4H-silicon carbide (#186), Se substituting for C (SeC), 4H polytype, charge +1, spin 1/2, on the hexagonal site of C, about Cs symmetry, nucleus: C with 4 Si at 1.87 to 1.89 Å, 3.17 Å from the atom with the most spin | PBEsol on HSE06 geometries (remark: rough, as it's sensitive to the k-mesh) | A_iso(¹³C) 18.7 MHz | b(¹³C) (where A∥ = a + 2b) 1.23 MHz
diamond (carbon), B-Ge pair (BC–GeC), charge 0, spin 1/2, about C3v symmetry, nucleus: C with 4 C at 1.52 to 1.55 Å, 5.35 Å from the atom with the most spin, mean of 3 alike | DD-PBE0 on HSE06 geometries | A_iso(¹³C) 3.29 MHz | b(¹³C) (where A∥ = a + 2b) 1.00 MHz | Voronoi spin population of the atom 0.006 electrons
monoclinic hafnium oxide (#14), Ba-C pair (BaHf–CO), charge +1, spin 1/2, on the O site with 3 Hf at a mean 2.08 Å, about C1 symmetry, nucleus: C with 2 O at 1.40 to 1.42 Å and 2 Hf at 2.37 to 2.46 Å, part of the defect and with the most spin | PBEsol on HSE06 geometries (remark: this charge is never the stable one) | A_iso(¹³C) 71.6 MHz | b(¹³C) (where A∥ = a + 2b) 59.5 MHz | Voronoi spin population of the atom 0.556 electrons
sapphire (alumina), C-Y pair (CO–YAl), charge -1, spin 1/2, about C1 symmetry, nucleus: C with 3 Al at 1.89 to 1.96 Å and 1 Y at 2.20 Å, part of the defect and with the most spin | DFT-HSE06 | A_iso(¹³C) 43.2 MHz | b(¹³C) (where A∥ = a + 2b) 66.0 MHz | Voronoi spin population of the atom 0.756 electrons | net s-electron spin within the atom's projector augmented-wave sphere 0.019 electrons | integrated p spin density inside the atomic PAW sphere 0.371 electrons
beta-Si3N4 (P63/m), C on Si's site next to Hf on Si's site, charge +1, spin 1/2, about C1 symmetry, nucleus: C with 3 N at 1.34 to 1.39 Å, part of the defect, 2.67 Å from the atom with the most spin | DFT-HSE06 | A_iso(¹³C) 0.07 MHz | b(¹³C) (where A∥ = a + 2b) 0.77 MHz | Voronoi spin population of the atom 0.000 electrons